According to PET-OMAD-S (machine-learned potential), Ta substituting for Mo (next to 6 S) in Mo3ReS6Se2 [Imm2] (1 in 6) (remark: doubtful: it includes the strain energy of another functional's geometry) has a substitution energy of -1.84 eV.

At the TPSS level, a neutral V_O center (next to 1 B and 1 P) in trigonal SrBPO5 [P3121, no. 152] (24-atom cell, from the pure elements) (remark: doubtful: it includes the strain energy of another functional's geometry) shows a defect formation energy of 4.73 eV.

At the GW (G₀W₀@r²SCAN) level, monoclinic Ga2Si2O7 [P21/c, no. 14] shows a computed smallest direct gap of 6.745 eV.

According to DFT-PBEsol, Sb substituting for Sn (site 3 of 3) in AuCuSn2 [P-1] (1 in 12) has a density of states within about 0.4 eV of the Fermi level of 0.371 states/eV per atom.

At the DD-PBE0 level, a neutral Ag_Al center (site 1 of 2) in tetragonal LiAgAl2Se4 [I-4, no. 82] (32-atom cell) shows a computed widest gap near the Fermi level of 2.231 eV, a computed gap between filled and empty levels of 0.000 eV, a net spin moment of the cell of 2 μB and a largest spin moment on one atom of 0.236 μB.

According to r²SCAN+D4, the (100) surface of BaSr2O3 [Immm] (5.5 Å film) has a surface energy of 1.37 J/m2.

At the DFT-PBEsol level, the (101) surface of Rh2Co3 [I4/mmm] (7.7 Å film) shows a mean distance to the nearest neighbour of 2.416 Å, a distance between the film's outermost nuclei of 6.766 Å and a shortest distance between two atoms of 2.330 Å.

At the BEEF-vdW level, CsCaI3 [Cmcm] shows a computed widest gap near the Fermi level of 3.634 eV and a computed gap between filled and empty levels of 3.634 eV.

According to HISS, the (010) surface of TiNi2CuAl2 [Amm2] (8.5 Å film) has a density of states within about 0.2 eV of the Fermi level of 0.349 states/eV per atom.

According to SOGGA, tetragonal MgLaPd2Zn [I-4m2, no. 119] has a density of states within about 0.2 eV of the Fermi level of 0.493 states/eV per atom.

According to r²SCAN0, a Sb_Te center (7-fold site) in orthorhombic KNaPtTe2 [Cmc21, no. 36] (1 in 12) has a computed gap between filled and empty levels of 1.654 eV, a net spin moment of the cell of 1 μB and a largest spin moment on one atom of 0.293 μB.

At the PBEsol+D3 level, a Sn_P center (next to 1 B) in orthorhombic Ga2B3P5 [Imm2, no. 44] (1 in 15) (remark: doubtful: it includes the strain energy of another functional's geometry) shows a substitution energy of 2.09 eV.

At the HSE06+D3(BJ) level, monoclinic Sb2Te2Se3 [C2/m, no. 12] shows a volume of 28.0 Å³/atom.

At the DFT (r2SCAN) level, triclinic Hf2Zr5TaON7 [P1, no. 1] (far pair) (remark: doubtful: the reference from which the result counts may be unsound) shows an interaction energy of the pair (negative for attraction) of 0.278 eV.

At the DFT-PBEsol level, an In_V center in scheelite-type YVO4 [I41/a, no. 88] (1 in 4) shows a substitution energy of 7.80 eV.

According to DFT (LDA), the (010) surface plane of orthorhombic OsTe2 [Pnnm, no. 58] (12.8 Å film) has an electron affinity of 4.81 eV.